Relaxed structures from a DFT study of a Si vacancy near the interface of SiO2 on the polar faces of 4H-SiC (model 3)

They can include metastable forms and reference structures, such as a clean host or a free molecule. Learned potentials proposed many of the starting structures, and made any amorphous part.

A periodic cell (C91H8O62Si118), relaxed in r2SCAN:
279
Lattice="11.0972 0 0 -0.4268 11.089 0 -0.2774 0.1456 26.3739" pbc="T T T"
C 4.124 4.493 0.601
C 3.281 7.479 0.587
C 0.045 0.043 0.736
C 8.038 0.782 0.659
C 5.032 1.515 0.688
C 1.965 2.175 0.74
C 10.134 3.003 0.713
C 7.13 3.751 0.674
C 1.16 5.212 0.733
C 6.319 6.701 0.75
C 5.516 9.639 0.668
C 9.304 5.957 0.776
C 0.341 8.162 0.779
C 8.518 8.976 0.807
C 2.421 10.4 0.831
Si 3.72 2.744 1.224
Si 9.779 1.253 1.261
Si 6.74 2.015 1.302
Si 0.731 3.488 1.321
Si 8.851 4.232 1.304
Si 5.851 4.974 1.298
Si 2.869 5.733 1.261
Si 8.037 7.195 1.327
Si 5.02 7.934 1.293
Si 4.194 10.874 1.274
Si -0.099 6.446 1.355
Si 2.034 8.649 1.368
Si 10.238 9.435 1.394
Si 7.182 10.176 1.357
Si 1.632 0.534 1.609
C 9.737 1.26 3.187
C 6.732 2.005 3.189
C 3.728 2.748 3.153
C 0.754 3.485 3.215
C 8.861 4.223 3.199
C 5.864 4.968 3.186
C 2.89 5.719 3.171
C -0.089 6.446 3.239
C 8.026 7.203 3.214
C 5.017 7.928 3.189
C 7.173 10.148 3.228
C 4.175 10.874 3.19
C 2.045 8.653 3.255
C 10.187 9.41 3.271
C 1.622 0.529 3.399
Si 6.308 0.28 3.838
Si 8.446 2.494 3.82
Si 5.442 3.241 3.809
Si 2.466 3.988 3.817
Si 10.573 4.722 3.846
Si 7.584 5.462 3.822
Si 4.589 6.202 3.824
Si 6.733 8.415 3.837
Si 3.351 1.035 3.877
Si 0.32 1.779 3.893
Si 1.616 6.931 3.866
Si 9.735 7.68 3.869
Si 3.749 9.154 3.854
Si 0.775 9.874 3.939
Si 8.888 10.633 3.858
C 6.309 0.27 5.731
C 8.446 2.491 5.717
C 5.449 3.238 5.71
C 2.472 3.986 5.72
C 10.582 4.723 5.74
C 7.587 5.458 5.716
C 4.594 6.199 5.721
C 6.733 8.402 5.731
C 8.878 10.618 5.747
C 3.338 1.03 5.765
C 0.33 1.771 5.773
C 1.619 6.936 5.761
C 9.732 7.674 5.762
C 3.748 9.153 5.751
C 0.77 9.888 5.815
Si 6.731 2.001 6.332
Si 8.872 4.226 6.336
Si 5.877 4.967 6.336
Si 1.621 0.542 6.405
Si 9.72 1.254 6.357
Si 3.746 2.759 6.365
Si 0.77 3.499 6.37
Si 2.895 5.705 6.373
Si -0.085 6.444 6.388
Si 8.023 7.176 6.364
Si 5.026 7.915 6.365
Si 2.048 8.654 6.412
Si 10.155 9.391 6.41
Si 7.166 10.121 6.359
Si 4.178 10.873 6.377
C 9.721 1.233 8.221
C 6.727 1.991 8.21
C 8.881 4.224 8.212
C 5.881 4.967 8.219
C 7.166 10.102 8.245
C 1.615 0.548 8.306
C 3.736 2.76 8.253
C 0.77 3.499 8.255
C 2.893 5.708 8.268
C -0.074 6.449 8.284
C 8.038 7.171 8.253
C 5.027 7.91 8.253
C 2.041 8.661 8.304
C 10.162 9.387 8.305
C 4.167 10.867 8.258
Si 8.011 0.744 8.834
Si 10.149 2.957 8.81
Si 7.167 3.724 8.809
Si 5.006 1.514 8.853
Si 2.035 2.286 8.94
Si 4.177 4.479 8.88
Si 1.191 5.215 8.923
Si 9.325 5.944 8.892
Si 6.331 6.69 8.867
Si 3.321 7.429 8.917
Si 8.46 8.884 8.922
Si 5.452 9.634 8.882
Si 2.461 10.391 8.927
Si 10.575 11.117 8.922
Si 0.344 8.162 8.968
C 10.132 2.906 10.641
C 7.99 0.712 10.701
C 4.988 1.516 10.725
C 7.172 3.712 10.67
C 6.358 6.695 10.748
C 4.192 4.494 10.766
C 1.196 5.212 10.836
C 9.359 5.918 10.797
C 3.32 7.439 10.815
C 8.481 8.865 10.841
C 5.443 9.628 10.77
C 2.447 10.412 10.83
C -0.527 11.115 10.831
C 2.018 2.324 10.888
C 0.356 8.161 10.909
Si 6.718 1.979 11.246
Si 8.903 4.148 11.246
Si 5.928 4.963 11.303
Si 9.651 1.22 11.374
Si 0.614 3.528 11.426
Si 5.049 7.893 11.393
Si 7.159 10.085 11.387
Si 4.171 10.885 11.395
Si 1.596 0.584 11.458
Si 3.781 2.806 11.46
Si 2.914 5.691 11.461
Si 8.077 7.112 11.452
Si 2.071 8.693 11.513
Si 10.176 9.402 11.529
Si -0.037 6.418 11.554
C 9.194 3.953 13.044
C 6.734 1.924 13.051
C 6.062 4.965 13.121
C -0.247 3.589 13.175
C 1.563 0.71 13.348
C 9.539 1.124 13.289
C 4.036 2.74 13.345
C 3.031 5.84 13.308
C 5.087 7.86 13.267
C 7.137 10.024 13.265
C 4.183 10.9 13.284
C 8.159 7.042 13.394
C 0.105 6.467 13.524
C 2.128 8.784 13.465
C 10.203 9.427 13.49
Si 6.329 0.284 13.768
Si 0.026 1.811 13.835
Si 8.317 2.503 13.809
Si 3.353 1.118 13.929
Si 5.765 3.306 13.879
Si 7.828 5.148 13.87
Si 4.759 6.085 13.852
Si 6.803 8.265 13.863
Si 3.904 9.169 13.971
Si 8.77 10.55 13.992
Si 1.788 7.041 14.075
Si 9.832 7.651 14.085
Si 0.815 10.071 14.097
Si 0.048 4.816 14.46
C 7.312 3.627 15.06
O 6.469 0.522 15.38
O -0.205 1.855 15.452
O 1.162 4.053 15.52
O 4.877 5.888 15.473
O 6.731 8.172 15.49
O 3.42 0.989 15.552
O 9.958 5.106 15.614
H 9.757 7.728 15.561
O 4.269 9.149 15.599
O 8.464 10.605 15.631
O 1.827 7.183 15.73
O 0.985 10.401 15.735
H 7.358 3.631 16.145
Si 7.124 11.057 16.447
Si 0.597 2.806 16.478
Si 5.571 8.697 16.496
Si 2.32 0.405 16.581
Si 4.691 6.001 17.062
O 1.606 1.763 17.183
Si 10.312 5.037 17.209
Si 1.851 6.708 17.282
O 6.323 9.904 17.281
O 7.919 1.167 17.446
O 10.665 3.48 17.545
O 3.159 5.795 17.508
O 5.169 7.498 17.503
O 0.536 5.862 17.583
O 5.533 4.838 17.779
O 2.608 10.789 17.83
O 9.186 5.744 18.122
O 1.849 7.836 18.454
Si 7.631 1.657 18.936
O 7.107 3.186 18.982
Si 5.798 4.116 19.194
O 10.506 7.801 19.448
Si 2.578 10.644 19.436
Si 9.591 6.459 19.541
O 6.525 0.722 19.682
O 9.029 1.543 19.746
O 4.538 3.212 19.661
Si 0.936 8.279 19.736
O 3.853 9.718 19.857
O 1.194 9.883 19.854
O 3.062 1.024 20.128
O 8.195 6.903 20.19
O 6.096 5.252 20.3
O 10.401 5.312 20.371
O 5.796 7.888 20.519
Si 3.887 2.251 20.8
Si 6.748 6.625 20.838
Si 4.745 9.013 21.016
O 1.328 7.66 21.194
Si 6.302 0.649 21.299
Si 9.102 1.679 21.348
O 5.063 1.598 21.706
O 9.502 3.182 21.72
O 5.588 10.206 21.737
O 2.957 3.134 21.772
Si 10.354 4.543 21.791
O 10.157 0.65 21.994
O 7.645 1.267 21.961
O 3.747 8.267 22.034
O 2.84 5.774 22.093
Si 2.459 7.34 22.307
O 0.708 4.252 22.411
O 7.012 6.414 22.427
Si 2.307 4.338 22.622
O 9.554 5.513 22.779
O 8.744 9.641 23.244
Si 8.195 6.007 23.445
Si 9.514 11.056 23.435
O 2.019 7.613 23.878
O -0.115 11.008 24.107
O 2.677 4.249 24.211
O 8.676 7.284 24.294
Si 8.068 8.747 24.413
O 9.043 0.834 24.453
O 7.706 4.95 24.533
O 6.462 8.624 24.516
O 5.248 4.088 24.61
O 7.166 2.438 24.651
O 3.971 9.115 24.687
O 5.969 11.109 24.657
O 4.101 6.414 24.759
Si 3.912 4.832 25.111
Si 3.182 7.735 25.058
Si 7.606 0.995 25.18
Si 6.734 3.866 25.201
Si 5.396 9.679 25.187
Si 0.833 0.38 25.555
O 1.376 1.954 25.692
O 8.556 9.438 25.782
O 1.755 10.533 25.78
H 4.761 1.641 25.963
H 9.892 3.169 25.988
H 0.833 5.353 26.008
H 6.057 6.844 26.029
H 9.067 6.118 26.061
H 0.067 8.32 26.055

A periodic cell (C91H8O62Si118), relaxed in r2SCAN:
279
Lattice="11.0972 0 0 -0.4268 11.089 0 -0.2774 0.1456 26.3739" pbc="T T T"
C 4.124 4.506 0.599
C 3.268 7.495 0.579
C 0.033 0.064 0.737
C 8.027 0.798 0.661
C 5.025 1.537 0.687
C 1.954 2.196 0.739
C 10.125 3.024 0.717
C 7.135 3.775 0.67
C 1.15 5.233 0.732
C 6.308 6.72 0.748
C 5.503 9.655 0.664
C 9.294 5.98 0.784
C 0.328 8.185 0.78
C 8.504 8.994 0.81
C 2.411 10.422 0.83
Si 3.712 2.763 1.224
Si 9.767 1.275 1.263
Si 6.734 2.038 1.299
Si 0.722 3.51 1.323
Si 8.847 4.255 1.313
Si 5.848 4.992 1.295
Si 2.862 5.75 1.254
Si 8.025 7.216 1.333
Si 5.007 7.952 1.289
Si 4.184 10.896 1.27
Si -0.108 6.469 1.358
Si 2.023 8.67 1.364
Si 10.224 9.458 1.395
Si 7.168 10.195 1.358
Si 1.62 0.556 1.609
C 9.725 1.29 3.188
C 6.722 2.035 3.188
C 3.716 2.774 3.154
C 0.742 3.512 3.217
C 8.851 4.251 3.207
C 5.855 4.994 3.184
C 2.879 5.744 3.167
C -0.102 6.474 3.242
C 8.011 7.23 3.219
C 5.003 7.954 3.186
C 7.159 10.177 3.229
C 4.163 10.902 3.186
C 2.033 8.68 3.251
C 10.171 9.44 3.273
C 1.608 0.558 3.399
Si 6.294 0.312 3.837
Si 8.435 2.523 3.826
Si 5.431 3.27 3.809
Si 2.453 4.015 3.817
Si 7.571 5.489 3.828
Si 4.578 6.228 3.82
Si 6.718 8.445 3.836
Si 3.737 9.183 3.849
Si 3.338 1.062 3.875
Si 0.306 1.808 3.896
Si 10.561 4.75 3.852
Si 1.606 6.959 3.863
Si 9.72 7.711 3.87
Si 0.761 9.902 3.936
Si 8.874 10.667 3.862
C 6.293 0.31 5.731
C 8.433 2.528 5.724
C 5.435 3.272 5.709
C 2.456 4.017 5.723
C 10.569 4.756 5.747
C 7.572 5.491 5.725
C 4.58 6.232 5.718
C 6.716 8.443 5.728
C 3.733 9.19 5.745
C 3.322 1.062 5.762
C 0.315 1.804 5.777
C 1.606 6.969 5.758
C 9.713 7.713 5.762
C 0.753 9.921 5.811
C 8.862 10.664 5.755
Si 6.719 2.04 6.336
Si 8.859 4.26 6.347
Si 5.858 5 6.341
Si 1.605 0.573 6.403
Si 9.709 1.3 6.376
Si 3.733 2.79 6.362
Si 0.754 3.53 6.38
Si 2.882 5.737 6.37
Si -0.101 6.483 6.382
Si 8.001 7.217 6.36
Si 5.009 7.952 6.358
Si 2.034 8.691 6.404
Si 10.136 9.434 6.409
Si 7.149 10.164 6.359
Si 4.162 10.909 6.375
C 6.718 2.04 8.215
C 3.725 2.788 8.246
C 8.867 4.269 8.229
C 5.854 5.002 8.229
C 8.004 7.222 8.245
C 5.004 7.952 8.243
C 7.147 10.157 8.244
C 1.598 0.579 8.301
C 9.712 1.296 8.253
C 0.758 3.53 8.273
C 2.877 5.741 8.263
C -0.098 6.497 8.272
C 2.025 8.704 8.294
C 10.137 9.443 8.303
C 4.151 10.909 8.257
Si 7.999 0.798 8.845
Si 7.151 3.774 8.825
Si 10.988 0.08 8.941
Si 5.003 1.554 8.854
Si 2.036 2.301 8.933
Si 10.139 3.022 8.863
Si 4.146 4.5 8.891
Si 1.169 5.26 8.907
Si 9.291 6.002 8.875
Si 6.297 6.731 8.863
Si 3.3 7.466 8.903
Si 0.321 8.218 8.943
Si 8.433 8.936 8.915
Si 5.434 9.676 8.873
Si 2.445 10.432 8.931
C 7.988 0.783 10.71
C 5.002 1.555 10.722
C 10.13 3.013 10.742
C 7.158 3.781 10.689
C 6.3 6.735 10.744
C 4.136 4.492 10.791
C 1.157 5.269 10.803
C 9.306 6.012 10.763
C 3.288 7.474 10.794
C 8.44 8.929 10.829
C 5.427 9.671 10.755
C 2.433 10.454 10.84
C -0.115 0.096 10.861
C 2.041 2.315 10.863
C 0.325 8.237 10.864
Si 6.722 2.044 11.262
Si 8.875 4.277 11.306
Si 5.862 5.002 11.304
Si 9.641 1.311 11.408
Si 0.734 3.553 11.418
Si 2.859 5.732 11.444
Si 8.006 7.184 11.432
Si 5.002 7.946 11.384
Si 7.131 10.159 11.381
Si 4.161 10.939 11.393
Si 1.595 0.612 11.525
Si 3.771 2.762 11.494
Si -0.1 6.508 11.465
Si 2.042 8.728 11.489
Si 10.134 9.465 11.514
C 6.751 2.033 13.067
C 8.908 4.29 13.134
C 5.85 4.998 13.124
C 0.455 3.514 13.25
C 4.268 10.906 13.235
C 9.519 1.309 13.309
C 2.875 5.878 13.291
C 5.002 7.918 13.257
C 7.116 10.129 13.256
C 1.508 0.695 13.446
C 4.016 2.553 13.414
C -0.089 6.542 13.393
C 8.004 7.14 13.364
C 2.058 8.778 13.418
C 10.133 9.497 13.469
Si 6.32 0.396 13.775
Si 6.708 8.382 13.841
Si 0.073 1.81 13.902
Si 8.283 2.689 13.851
Si 5.692 3.306 13.907
Si 10.503 4.842 13.93
Si 7.523 5.302 13.891
Si 4.606 6.149 13.853
Si 1.633 7.025 14.027
Si 9.689 7.731 14.02
Si 3.821 9.231 13.969
Si 8.74 10.672 13.989
Si 0.78 10.023 14.081
Si 2.824 1.66 14.452
C 7.181 3.746 15.116
O 6.456 0.625 15.392
O 10.814 1.758 15.502
O 2.023 2.761 15.491
O 4.846 5.944 15.461
H 9.669 7.693 15.503
O 6.67 8.267 15.466
O 3.384 0.651 15.625
O 10.225 4.817 15.553
O 4.186 9.148 15.601
O 8.425 10.658 15.624
O 1.766 7.166 15.67
O 0.98 10.049 15.736
H 7.196 3.737 16.201
Si 0.838 2.279 16.54
Si 5.511 8.753 16.49
Si 7.092 11.111 16.451
Si 1.93 11.017 16.656
Si 10.571 4.79 17.127
Si 4.712 6.034 17.059
Si 1.873 6.714 17.219
O 6.254 9.97 17.266
O 1.411 1.043 17.392
O 7.935 1.176 17.485
O 0.099 3.339 17.5
O 0.627 5.798 17.523
O 3.181 5.819 17.466
O 5.184 7.53 17.501
O 5.52 4.857 17.799
O 2.769 10.389 17.862
O 9.375 5.362 18.065
O 1.836 7.805 18.414
Si 7.609 1.645 18.975
O 7.018 3.146 19.005
Si 5.713 4.077 19.203
O 10.53 7.567 19.437
Si 9.659 6.18 19.465
Si 2.594 10.462 19.471
O 4.456 3.14 19.623
O 6.558 0.635 19.703
Si 0.928 8.153 19.724
O 9 1.634 19.805
O 1.163 9.766 19.864
O 3.07 0.893 20.05
O 8.199 6.587 20.008
O 3.846 9.569 19.991
O 10.464 5.107 20.393
O 5.97 5.181 20.354
O 5.926 7.837 20.522
Si 3.85 2.136 20.757
Si 6.795 6.501 20.793
Si 4.816 8.88 21.082
O 1.398 7.562 21.167
Si 6.294 0.557 21.314
Si 9.048 1.69 21.414
O 5.028 1.492 21.665
O 2.927 2.995 21.763
O 5.617 10.116 21.784
O 9.393 3.182 21.893
Si 10.378 4.459 21.869
O 10.132 0.656 22.005
O 7.604 1.214 22.001
O 2.8 5.64 22.111
O 3.864 8.045 22.077
Si 2.494 7.221 22.309
O 7.137 6.337 22.371
O 0.706 4.071 22.494
Si 2.31 4.195 22.647
O 9.695 5.571 22.801
O 8.735 9.637 23.251
Si 8.29 5.984 23.439
Si 9.501 11.054 23.445
O 2.016 7.579 23.854
O -0.127 11.015 24.111
O 2.735 4.146 24.224
O 8.665 7.28 24.308
Si 8.052 8.742 24.416
O 9.031 0.836 24.461
O 7.822 4.89 24.504
O 6.445 8.615 24.514
O 5.308 4.169 24.599
O 7.13 2.429 24.658
O 3.954 9.116 24.676
O 5.961 11.103 24.655
O 4.072 6.407 24.753
Si 3.164 7.734 25.046
Si 3.931 4.824 25.109
Si 7.591 0.994 25.183
Si 6.776 3.884 25.194
Si 5.381 9.677 25.183
Si 0.82 0.399 25.556
O 1.358 1.974 25.693
O 8.534 9.445 25.782
O 1.745 10.556 25.779
H 4.755 1.666 25.961
H 9.88 3.196 25.992
H 0.817 5.374 26.007
H 6.05 6.864 26.027
H 9.054 6.139 26.07
H 0.049 8.342 26.056

A periodic cell (C91H8O62Si118), relaxed in r2SCAN:
279
Lattice="11.0972 0 0 -0.4268 11.089 0 -0.2774 0.1456 26.3739" pbc="T T T"
C 4.123 4.503 0.593
C 3.268 7.494 0.578
C 0.034 0.063 0.739
C 8.028 0.796 0.662
C 5.027 1.536 0.688
C 1.955 2.194 0.74
C 10.126 3.023 0.718
C 7.136 3.773 0.668
C 1.151 5.232 0.733
C 6.309 6.719 0.748
C 5.504 9.653 0.664
C 9.295 5.979 0.783
C 0.33 8.185 0.781
C 8.506 8.991 0.811
C 2.413 10.421 0.833
Si 3.713 2.761 1.224
Si 9.768 1.274 1.264
Si 6.735 2.037 1.299
Si 0.723 3.508 1.324
Si 8.848 4.254 1.312
Si 5.848 4.991 1.292
Si 2.863 5.749 1.252
Si 8.026 7.214 1.335
Si 5.007 7.95 1.289
Si 4.186 10.895 1.272
Si -0.107 6.468 1.358
Si 2.025 8.669 1.365
Si 10.225 9.457 1.397
Si 7.169 10.193 1.358
Si 1.622 0.555 1.611
C 9.727 1.289 3.19
C 6.724 2.035 3.189
C 3.719 2.774 3.154
C 0.744 3.512 3.218
C 8.853 4.251 3.206
C 5.856 4.994 3.182
C 2.881 5.743 3.166
C -0.1 6.474 3.242
C 8.014 7.231 3.22
C 5.005 7.955 3.187
C 7.162 10.177 3.23
C 4.166 10.902 3.188
C 2.036 8.68 3.252
C 10.174 9.44 3.274
C 1.611 0.557 3.401
Si 6.297 0.312 3.839
Si 8.437 2.523 3.826
Si 5.433 3.27 3.808
Si 2.456 4.015 3.817
Si 7.574 5.49 3.825
Si 4.58 6.229 3.82
Si 6.72 8.446 3.837
Si 3.341 1.062 3.877
Si 0.309 1.807 3.898
Si 10.564 4.751 3.851
Si 1.608 6.959 3.863
Si 9.724 7.711 3.872
Si 3.739 9.183 3.852
Si 0.764 9.901 3.939
Si 8.876 10.666 3.864
C 6.297 0.311 5.734
C 8.435 2.529 5.726
C 5.439 3.273 5.71
C 2.461 4.017 5.723
C 10.572 4.757 5.746
C 7.575 5.495 5.721
C 4.583 6.235 5.718
C 6.719 8.446 5.731
C 3.736 9.191 5.748
C 3.326 1.062 5.766
C 0.319 1.804 5.779
C 1.61 6.97 5.757
C 9.719 7.715 5.764
C 0.758 9.921 5.813
C 8.866 10.664 5.757
Si 6.721 2.04 6.34
Si 8.861 4.263 6.343
Si 5.864 5.003 6.337
Si 1.609 0.572 6.407
Si 9.712 1.3 6.377
Si 3.739 2.791 6.363
Si 0.758 3.531 6.379
Si 2.885 5.739 6.369
Si -0.096 6.484 6.383
Si 8.006 7.221 6.359
Si 5.013 7.955 6.361
Si 2.038 8.691 6.407
Si 10.142 9.436 6.413
Si 7.153 10.166 6.364
Si 4.167 10.91 6.38
C 6.718 2.04 8.222
C 3.732 2.791 8.247
C 8.866 4.274 8.222
C 5.861 5.009 8.222
C 8.012 7.229 8.243
C 5.011 7.958 8.248
C 1.605 0.578 8.307
C 9.716 1.299 8.253
C 0.761 3.531 8.27
C 2.88 5.744 8.26
C -0.091 6.497 8.275
C 2.031 8.702 8.297
C 10.146 9.447 8.309
C 7.154 10.162 8.252
C 4.156 10.909 8.264
Si 7.152 3.776 8.821
Si 10.992 0.088 8.948
Si 8.006 0.804 8.854
Si 5.003 1.552 8.865
Si 2.042 2.304 8.931
Si 10.137 3.028 8.854
Si 4.154 4.509 8.879
Si 1.175 5.257 8.911
Si 9.296 6.005 8.871
Si 6.307 6.737 8.858
Si 3.307 7.465 8.908
Si 0.327 8.218 8.95
Si 8.442 8.942 8.919
Si 5.442 9.681 8.886
Si 2.452 10.426 8.937
C 8.001 0.799 10.726
C 4.997 1.55 10.746
C 10.124 3.027 10.72
C 7.153 3.782 10.683
C 6.318 6.746 10.736
C 4.151 4.512 10.766
C 1.164 5.255 10.814
C 9.309 6.016 10.755
C 3.301 7.467 10.8
C 8.455 8.942 10.834
C 5.441 9.68 10.775
C 2.443 10.436 10.846
C -0.109 0.111 10.876
C 2.05 2.318 10.856
C 0.33 8.234 10.874
Si 6.719 2.051 11.269
Si 8.865 4.284 11.294
Si 5.873 5.017 11.292
Si 9.666 1.353 11.435
Si 0.716 3.523 11.401
Si 2.873 5.724 11.45
Si 8.021 7.197 11.43
Si 5.02 7.945 11.386
Si 7.155 10.174 11.392
Si 4.167 10.916 11.414
Si 1.608 0.608 11.51
Si 3.777 2.812 11.479
Si -0.097 6.496 11.463
Si 2.05 8.706 11.502
Si 10.149 9.476 11.528
C 6.712 2.024 13.088
C 8.851 4.323 13.114
C 5.869 5.034 13.105
C 0.39 3.442 13.217
C 9.468 1.387 13.317
C 2.911 5.834 13.298
C 5.044 7.913 13.258
C 7.157 10.156 13.267
C 4.209 10.889 13.31
C 1.669 0.637 13.416
C 4.029 2.679 13.395
C -0.088 6.501 13.382
C 8.029 7.168 13.361
C 2.075 8.712 13.44
C 10.165 9.517 13.489
Si 6.335 0.358 13.788
Si 4.629 6.157 13.844
Si 6.743 8.401 13.848
Si 8.271 2.742 13.871
Si 5.682 3.388 13.916
Si 10.448 4.795 13.905
Si 7.521 5.346 13.873
Si 3.406 1.033 14.032
Si 1.63 6.947 14.036
Si 9.716 7.73 14.023
Si 3.848 9.153 13.972
Si 8.796 10.728 14.039
Si 0.823 9.999 14.085
Si 0.692 2.018 14.257
C 7.17 3.793 15.121
O 6.444 0.604 15.402
O 10.772 1.395 15.458
O 1.527 2.817 15.545
O 10.192 4.779 15.535
O 4.874 5.95 15.454
H 9.697 7.681 15.505
O 6.69 8.28 15.472
O 4.194 9.11 15.609
O 3.39 0.801 15.657
O 1.672 7.028 15.689
O 1.058 10.087 15.729
O 8.405 10.627 15.652
H 7.168 3.784 16.205
Si 5.526 8.736 16.503
Si 7.079 11.098 16.47
Si 0.529 2.127 16.655
Si 1.945 11.107 16.654
Si 10.49 4.693 17.12
Si 4.751 6.019 17.054
Si 1.836 6.534 17.222
O 6.241 9.962 17.289
O 1.361 1.023 17.479
O 7.916 1.18 17.488
O 10.705 3.127 17.527
O 0.756 5.407 17.531
O 3.232 5.795 17.477
O 5.229 7.507 17.512
O 5.562 4.837 17.787
O 2.803 10.446 17.836
O 9.377 5.48 18
O 1.726 7.669 18.372
Si 7.61 1.643 18.983
O 7.04 3.153 19.042
Si 5.714 4.066 19.201
Si 2.606 10.456 19.442
Si 9.622 6.195 19.453
O 10.485 7.58 19.462
O 4.46 3.115 19.599
O 6.549 0.64 19.705
Si 0.907 8.121 19.703
O 9.004 1.6 19.808
O 1.182 9.728 19.796
O 8.157 6.563 19.998
O 3.85 9.546 19.952
O 3.071 0.87 20.07
O 10.419 5.087 20.349
O 5.923 5.178 20.356
O 5.914 7.835 20.535
Si 3.849 2.13 20.749
Si 6.762 6.487 20.798
Si 4.803 8.883 21.073
O 1.385 7.553 21.155
Si 6.287 0.563 21.316
Si 9.051 1.674 21.415
O 5.031 1.51 21.67
O 2.922 3.004 21.739
Si 10.366 4.457 21.837
O 5.592 10.123 21.778
O 9.4 3.167 21.885
O 10.136 0.643 22.01
O 7.606 1.203 22.005
O 2.808 5.65 22.102
O 3.841 8.066 22.072
Si 2.482 7.227 22.301
O 7.115 6.319 22.373
O 0.704 4.095 22.457
Si 2.309 4.204 22.627
O 9.679 5.572 22.766
O 8.734 9.629 23.254
Si 8.281 5.974 23.427
Si 9.501 11.045 23.45
O 2.008 7.579 23.851
O -0.126 11.007 24.117
O 2.735 4.146 24.206
O 8.658 7.269 24.297
Si 8.05 8.732 24.416
O 9.031 0.83 24.464
O 7.832 4.875 24.497
O 6.443 8.61 24.517
O 5.31 4.173 24.595
O 7.123 2.422 24.658
O 4.067 6.406 24.749
O 3.953 9.114 24.675
O 5.962 11.097 24.655
Si 3.16 7.733 25.042
Si 3.928 4.822 25.1
Si 7.59 0.99 25.183
Si 6.777 3.88 25.191
Si 5.379 9.673 25.183
Si 0.822 0.396 25.559
O 1.359 1.972 25.693
O 8.538 9.433 25.782
O 1.748 10.556 25.782
H 4.757 1.664 25.962
H 9.881 3.194 25.993
H 0.818 5.373 26.007
H 6.051 6.864 26.027
H 9.053 6.14 26.069
H 0.051 8.343 26.057
